DFT results

We ran WC on a TaVC2(110) slab [P4/mmm, tetragonal] (6.5 Å thick film) (remark: doubtful: it includes the strain energy of another functional's geometry) and found that its specific surface energy is 1.7 J m⁻².